DFT results

formula & system & functional & principal ¹³C hyperfine value (smallest in size) [MHz] & principal ¹³C hyperfine value (middle in size) [MHz] & principal ¹³C hyperfine value (largest in size) [MHz] & core-polarization part of the isotropic ¹³C hyperfine coupling [MHz] \\
\hline
cubic diamond (C) & substitutional zinc dopant, charge +1, spin 3/2, about Td symmetry, nucleus: C with 4 C at 1.50 to 1.55 Å, 1.5 Å from the atom with the most spin, mean of 12 alike & HSE06 & -2.05 & -4.82 & -5.70 & -0.53 \\